Calculated properties

Calculations on a single Fe adatom on suspended graphene containing a H-passivated divacancy, one H on each of its 4 edge atoms with RPBE on r2SCAN+rVV10 geometries (remark: not checked against measurements) yield a barrier to pass through the sheet from where it lands of 0.48 eV and a barrier to pass through the sheet from its deepest site of 0.62 eV.
With scalar-relativistic r2SCAN, we obtain for an isolated neutral Na–Mo atom pair (lowest state found, a positive value means Mo is the positive end of the dipole) a dipole moment (1.1 Å apart) of -1.27 D, a dipole moment (1.2 Å apart) of -1.18 D, a dipole moment (1.3 Å apart) of -1.14 D, a dipole moment (1.4 Å apart) of -1.08 D, a dipole moment (1.5 Å apart) of -0.98 D and a dipole moment (1.6 Å apart) of -2.52 D.
With r2SCAN with HSE06 band edges, we obtain for the Crᵢ defect in beta-Si₃N₄ (optimal growth conditions for doping, Cr at 0 eV on a chemical-potential scale where the pure element is 0) (remark: a lower state may be missing; an unsure finite-size correction; not checked against measurements) a formation energy with Fermi level at valence band top (charge +3) of -1.56 eV and a formation energy with Fermi level at valence band top (charge -4) of 26.76 eV.
With RPBE//rev-vdW-DF2, we obtain for the reaction Mo(N(CH3)2)2* + H* → Mo(N(CH3)2)* + HN(CH3)2* on Mo(321) (remark: this method puts whole depositions too far uphill) a reaction energy (each species adsorbed separately) of 0.30 eV.
Calculations on anatase TiO₂:In (2 In replacing Ti, 1 O vacancy, 16-formula-unit cell) (zero-stress geometry in Pm, lowest-energy atomic arrangement found, directions of the perfect anatase cell, taking a ≤ b) with PBEsol on r2SCAN+rVV10 geometries (remark: this method missed its lab check) yield an optical permittivity along a of 6.01, an optical permittivity along b of 6.39 and an optical permittivity along c of 5.84.
With r2SCAN+rVV10, we obtain for a shorted capacitor of tetragonal (P4mm) KNbO3 (001) between SrO-ended SrMoO3(001) electrodes (17 cation planes thick, ending in NbO2, cubic perovskite SrMoO3 strained to fit the film, abrupt single-domain model, at the interface that the polarization points toward) (remark: not checked against measurements) an areal density of contacts from the film's Nb to the electrode's O of 6.3 per nm², a shortest length of contacts from the film's Nb to the electrode's O of 2.07 Å, a mean length of contacts from the film's Nb to the electrode's O of 2.07 Å, an areal density of contacts from the film's O to the electrode's Sr of 25.4 per nm², a shortest length of contacts from the film's O to the electrode's Sr of 2.71 Å and a mean length of contacts from the film's O to the electrode's Sr of 2.71 Å.
With HSE06-D3(BJ)//r2SCAN+rVV10, we obtain for the reaction CH3* + H* → CH4(g) (recombinative desorption) at two top atoms that surface each other across a trough (Si-CH3 and Ge-H) on otherwise passivated Si(110):H surface (1.25 nm² supercell) (remark: its k-points omit Γ, so the gap may be too wide) a lowest unoccupied level of the slab (after the step, with any gaseous product gone, relative to vacuum) of -3.82 eV.
Calculations on gaseous SiH2(NMe2)2 (name: bis(dimethylamino)silane) with ωB97X-D3(BJ) yield a Hirshfeld charge on the Si atom of 0.38 e, a Hirshfeld charge on each lone H on the central Si of -0.09 e and a Hirshfeld charge on each dimethylamido ligand of -0.09 e.
With PBEsol on r2SCAN+rVV10 geometries, we obtain for TiO₂ in the anatase structure ((101) film coherently strained by -2% in plane, C2/m, crystal frame of undistorted anatase) (remark: not checked against measurements) a mean Born effective charge of Ti along a of 6.31 e, a mean Born effective charge of Ti along b of 6.78 e, a mean Born effective charge of Ti along c of 5.66 e, a mean Born effective charge of O along a of -3.16 e, a mean Born effective charge of O along b of -3.39 e and a mean Born effective charge of O along c of -2.83 e.
Calculations on the etch step (*NH)2(*O)SiF + HF(g) → (*NH)2SiF2 + *OH (HF breaking the Si-O back bond; NH in place of two of the site's O neighbours) on α-cristobalite SiO2(101) with 4.9 single silanols per nm² (1.63 nm² cell) with r2SCAN+rVV10 (remark: charges from the smooth valence density) yield a Bader charge of the reacting O atom at the transition state of -1.57 e, a Bader charge of the reacting Si atom at the transition state of 3.19 e, a Bader charge of the reacting F atom at the transition state of -0.80 e and a Bader charge of the reacting H atom at the transition state of 0.69 e.
Calculations on wurtzite GaN with B on 25% of the cation sites (stress-free, one quasi-random Ga36B12N48 cell, single domain) with r2SCAN+rVV10 yield a clamped-ion piezoelectric constant e33 of -0.88 C/m², an internal-strain part of the piezoelectric constant e33 of 0.87 C/m² and a clamped-ion elastic constant C33 of 523 GPa.
With ωB97M(2)//PBE0-D3(BJ), we obtain for the gas-phase reaction BH2(OtBu) → BH + tBuOH (remark: not checked against measurements; the saddle lies below the separated products) an activation enthalpy at 298 K (one step) of 452.9 kJ/mol.